First-principles data

Formula, Space group, System, Method, Remark, ²⁷Al CQ [MHz], net unpaired spin inside the atomic Voronoi polyhedron [electrons]
4H-SiC, P63mc, "Al on Si's site next to Be on Si's site, 4H polytype, charge -1, spin 1, on the hexagonal site of Si and the hexagonal site of Si, about C1 symmetry, nucleus: Al with 4 C at 1.96 to 2.01 Å, part of the defect, 3.63 Å from the atom with the most spin", PBEsol on HSE06 geometries, the ground state is unsure, 5.63, 0.032
AlN, -, "Ge–vacancy defect pair (Ge_Al–V_Al), charge 0, spin 1, about C1 symmetry, nucleus: Al with 4 N at 1.87 to 1.89 Å, 1.87 Å from the atom with the most spin, the higher in isotropic coupling's size of 2 such", PBEsol on HSE06 geometries, -, -3.54, 0.001
α-Al2O3, -, "Hf–vacancy defect pair (Hf_Al–V_O), charge -2, spin 1/2, about C1 symmetry, nucleus: Al with 5 O at 1.85 to 2.13 Å, 2.59 Å from the atom with the most spin", r2SCAN on HSE06 geometries, -, -16.4, 0.061
ferroelectric orthorhombic HfO2, -, "Al–N defect pair (Al_Hf–N_O), charge +3, spin 1/2, on the O site with 3 Hf at a mean 2.10 Å, about C1 symmetry, nucleus: Al with 4 O at 1.79 to 1.89 Å, 1 N at 1.95 Å and 2 Hf at 2.89 to 2.91 Å, part of the defect, 1.95 Å from the atom with the most spin", PBEsol on HSE06 geometries, the electron may be partly the host's own, 12.5, 0.018
monoclinic O2Zr, "P21/c, No. 14", "Al–Al defect pair (Al_Zr–Al_Zr), charge -1, spin 1/2, about C1 symmetry, nucleus: Al with 4 O at 1.84 to 1.88 Å, part of the defect, 2.65 Å from the atom with the most spin", r2SCAN on HSE06 geometries, this charge is never the stable one, 9.76, -0.006
GaN, -, "Al–F defect pair (Al_Ga–F_i), charge 0, spin 1/2, about Cs symmetry, nucleus: Al with 1 F at 1.72 Å and 3 N at 1.87 to 1.88 Å, part of the defect, 3.11 Å from the atom with the most spin", r2SCAN on HSE06 geometries, this charge is never the stable one, 17.2, -0.001